With r2SCAN meta-GGA, we obtain for the (010) surface of RhSbO4 in P21/c (4.6 Å film) an EA of 6.31 eV.